ThLa2 in R-3m, #166 by r²SCAN => magnetic moment per atom 0.00 μ_B/atom
LuBi2S4Cl in C2/m by r2SCAN+rVV10 => density 6.65 g/cm^3, decomposition energy ΔEd (compound minus competing phases) 24 meV atom⁻¹, E_coh per atom 4.10 eV atom⁻¹
RbPN2 in I-42d, #122 by r2SCAN+rVV10 => enthalpy of formation -0.71 eV atom⁻¹
LiCo2O4H in P-3m1 by r²SCAN => enthalpy of formation -1.50 eV atom⁻¹
Zr2SiPS2 in P-4m2, #115 by r2SCAN+rVV10 => enthalpy of formation -1.43 eV atom⁻¹
Nb3GaN in Cmcm by r²SCAN => calculated band gap 0.00 eV
Sn2KF5 in P3, #143 by HSE06 => calculated band gap 3.89 eV
RhLiF4 in Cmmm, #65 by r²SCAN => density 4.62 g/cm^3, decomposition energy ΔEd (compound minus competing phases) 19 meV atom⁻¹, E_coh per atom 4.02 eV atom⁻¹